In2O3 (Ia-3) doped with tantalum to 9.5×10²⁰ cm⁻³ (3.12% of the indium sites), periodic array of neutral dopants, site beside 6 O, at the undoped r2SCAN lattice, site symmetry 2
functional: DFT (r2SCAN)
remark: not checked against measurements; another form is close in energy, and other methods may prefer it
mean bond distance between the tantalum atom and its first neighbours: 2.020 Å
smallest first-neighbour distance around tantalum: 1.955 Å
longest first-neighbour distance around the tantalum atom: 2.134 Å
distance of Ta from the ideal lattice position: 0.03 Å
mean NN distance dNN of the replaced atom (undoped host): 2.189 Å
direction-averaged linear strain of the lattice at zero stress: 0.234 %